O-adsorbed NiSi(010) (14.2 atoms/nm² on the bare surface, Pnma setting with b shortest), 1.13 nm² supercell by r2SCAN+rVV10 (remark: a rebuilt layer, which a real surface needn't reach; from a provisional projection; the starting surface has a lower form) → mean ICOHP per O-Si bond, added O with 2 Si neighbors -8.61 eV, ICOBI_avg (O–Si) for added O with 2 O–Si bonds 0.75
InGaZnO4 [#10], W_Ga, Ga and Zn ordered in rows, charge +2, spin 1/2, about Cs symmetry, nucleus: In with 6 O at 2.12 to 2.29 Å, 3.69 Å from the atom with the most spin, mean of 2 alike by DD-PBE0 on HSE06 geometries (remark: sensitive to the k-mesh; the sign means little, as η is near 1) → NQCC of ¹¹⁵In 171 MHz